K<sub>5</sub>H<sub>4</sub>Cl in R-3m, no. 166 / HSE06 / calculated bandgap: 4.7 eV